Computed values

Compound, System, Theory, C-H bond length in the transition state (breaking bond) [Å], d(H–O) at the transition state for the incipient bond [Å], "Imaginary frequency of the transition state (magnitude, rigid slab) [1/cm]", "Q_ads^TS (Bader, net) [e]", Zero-point energy correction to the forward activation energy [eV]
reaction tmm* + O* → CH2C(CH)CH2* + OH* on Ru(10-15), tmm: trimethylenemethane, rev-vdW-DF2, 1.48, 1.30, 1612, -1.27, -0.21